Q: What does DFT-r2SCAN give for Pt (#225) (in shear on (110) along [1-10], other stresses relaxed) (remark: a lower, probably false magnetic state was set aside; past the first instability in r2SCAN)?
A: The shortest Pt-Pt distance (among the unstrained crystal's neighbours, at the highest stress) is 2.71 Å and the longest Pt-Pt distance (among the unstrained crystal's neighbours, at the highest stress) is 2.99 Å.